Simulation summary

Cr₂WV [Fm-3m, No. 225] by r²SCAN → universal elastic anisotropy (AU) 0.85
La3Rh4Ga2Si2 [Immm] by r²SCAN → universal elastic anisotropy (AU) 0.26
Zn₃FeTi₄ [P4/mmm, No. 123] by r²SCAN → universal elastic anisotropy (AU) 1.6
CaGaF6 [Fm-3m] by r²SCAN → universal elastic anisotropy (AU) 15
Cu₄TiSc [P4/mmm, No. 123] by r²SCAN → universal elastic anisotropy (AU) 3.1
AuPd₂La [Pmma, No. 51] by r²SCAN → universal elastic anisotropy (AU) 1.0
Ni₂TiSi₂ [I4/mmm, No. 139] by r²SCAN → universal elastic anisotropy (AU) 0.44
Ga₂PdLaSi [Imm2, No. 44] by r²SCAN → universal elastic anisotropy (AU) 0.12
NbVCTe2 [P3m1] by r²SCAN+rVV10 → universal elastic anisotropy (AU) 2.6
Zn₄Mg₅Ba₂ [C2/m, No. 12] by r²SCAN → universal elastic anisotropy (AU) 1.3
InNb₆Sb [Pm-3, No. 200] by r²SCAN → universal elastic anisotropy (AU) 1.8
ordered BaTa₀.₅Nb₀.₅O₃ [Fm-3m, No. 225] by r²SCAN → universal elastic anisotropy (AU) 0.06
AlNb₄Ti₄ [Fmmm, No. 69] by r²SCAN → universal elastic anisotropy (AU) 1.2
CrCo₂Te₆ [R3, No. 146] by r²SCAN → universal elastic anisotropy (AU) 0.14
CaInP₂O₈ [C2/m, No. 12] by r²SCAN → universal elastic anisotropy (AU) 0.74
Bi₂FeHf₃Sc₃ [P-62m, No. 189] by r²SCAN → universal elastic anisotropy (AU) 0.16